DFT results

Q: What does r2SCAN with semicore states give for an O atom (bonded to 3 Ga at 1.89 to 1.94 Å) in amorphous Ga$_2$O$_3$ (a-Ga$_2$O$_3$) (defect-free, melt-quenched sample 1) (remark: such values missed their lab check; a learned potential made the glass)?
A: The NQCC C_Q for ¹⁷O is 5.57 MHz.

Task: estimate the LAK on r2SCAN geometries result for an O atom (bonded to 3 In; 3.84 Å from the defect) at an O vacancy (charge 0; the missing O was bonded to 4 In; nearest metals In at 1.9 Å, In at 2.0 Å, In at 2.6 Å, In at 2.6 Å and In at 3.6 Å) in amorphous In-Ga-Zn oxide (In:Ga:Zn = 3:1:1) (remark: such values missed their lab check; a learned potential made the glass).
Answer: NQCC C_Q for ¹⁷O -3.93 MHz

Task: estimate the LAK on r2SCAN geometries result for an O atom (bonded to 3 Ga; 3.94 Å from the defect) at an O vacancy (charge 0; the missing O was bonded to 2 Ga and 1 Zn; nearest metals Ga at 1.1 Å, Zn at 2.1 Å, Ga at 2.8 Å, Ga at 3.0 Å and Ga at 3.2 Å) in amorphous InGaZnO$_4$ (a-InGaZnO$_4$) (remark: such values missed their lab check; a learned potential made the glass).
Answer: NQCC C_Q for ¹⁷O 5.87 MHz

Task: estimate the DFT-r2SCAN result for an O atom (bonded to 3 In and 1 Zn; 2.50 Å from the defect) at interstitial H (charge -1; as H on metal; nearest metals In at 1.8 Å, In at 1.9 Å, Zn at 2.9 Å, In at 3.0 Å and Zn at 3.4 Å) in amorphous In-Zn oxide (In:Zn = 2:1) (remark: such values missed their lab check; a learned potential made the glass; usually not the lowest form at this charge; the sign means little, as η is near 1).
Answer: NQCC C_Q for ¹⁷O -2.96 MHz and quadrupole asymmetry parameter η 0.92